Calculated properties

Fe5CoPd6 [Immm] by EAM (force field) (remark: without LO-TO splitting) -> highest phonon wavenumber at q = 0 (without LO–TO splitting) 246 1/cm
HfZrSiP [P-6m2] by PET-MAD-S 1.6 (machine-learned potential) (remark: without LO-TO splitting) -> highest phonon wavenumber at q = 0 (without LO–TO splitting) 373 1/cm